We ran PBEsol+DMFT on a (001)-oriented CaCuO$_2$ surface (#63) (3.8 Å thick film) and found that its largest long-lived d-shell local moment in the paramagnetic state is 0.800 μ_B and its largest unscreened (instantaneous) d-shell local moment is 0.928 μ_B.

When a scandium dopant on a platinum site in L12 TiPt$_3$ (16.7% Sc-doped) is calculated with PBEsol+DMFT, the largest long-lived d-shell local moment in the paramagnetic state is 0.297 μ_B and the largest unscreened (instantaneous) d-shell local moment is 1.615 μ_B.